AgScTe₂ [R3m] was studied in r²SCAN+rVV10 (remark: without LO-TO splitting), where its highest optical phonon frequency at Γ equals 246 cm⁻¹. Within r²SCAN+rVV10, Sr₅Sn₂As₆ [Pbam] is found to have a shortest Sn–As bond length of 2.60 Å and a shortest Sr–As bond length of 3.10 Å. Within DFT-r2SCAN, orthorhombic magnesium silicon nitride is found to have a C44 of 132 GPa, a C55 of 93.7 GPa and a C66 of 140 GPa. Within r²SCAN+U, CrNbO4 [C2/m] is found to have a total magnetic moment per atom of 0.0 μB per atom. BaCdGe [P63/mmc] was studied in r²SCAN with spin–orbit coupling (remark: The undoped crystal's own electrons and holes change the coefficient by 10 μV/K or more up to 10²⁰ per cm³ at 300 K, up to 10²⁰ at 600 K and up to 10²⁰ at 900 K, and the second set's often at heavier doping and lower temperature too. Those values, of which some even have their sign reversed, hang on the overlap, and on giving electrons and holes the same relaxation time. r2SCAN can close a real gap. HSE06 gives these bands no gap), where its intrinsic charge-carrier density (n_i, 300 K) equals 1.2e+20 cm^-3, its intrinsic charge-carrier density (n_i, 600 K) equals 1.5e+20 cm^-3 and its intrinsic charge-carrier density (n_i, 900 K) equals 2.1e+20 cm^-3. AgAlSeS [I2₁2₁2₁] (at 300 K) was studied in DFT-r2SCAN, where its 3rd-order/2nd-order force ratio in percent for thermal displacements with classical statistics equals 21, its 4ph percentage of the scattering rate of heat-carrying modes equals 32 and its tunnelling contribution as a percentage of thermal conductivity equals 22. Within r²SCAN+rVV10, YAlTe2 [Pm] (at 600 K) is found to have an a-axis lattice thermal conductivity of 2.1 W/mK, a κ_L,b of 2.2 W/mK and a LTC along the c-axis of 1.5 W/mK. Within r²SCAN+U, NiTiO3 [R3c] (at 300 K) is found to have a 3rd-order/2nd-order force ratio in percent for thermal displacements with classical statistics of 15, a 4ph percentage of the scattering rate of heat-carrying modes of 4 and a tunnelling contribution as a percentage of thermal conductivity of 3.